Simulation summary

| Formula | Space group | Case | Theory | Density of states within about 0.2 eV of the Fermi energy [states/eV per atom] | Average electron speed at the Fermi level [10⁵ m/s] |
|---|---|---|---|---|---|
| VPtNi | Imm2, no. 44 | -1% uniaxial strain along [100] | DFT-LDA | 0.765 | 3.791 |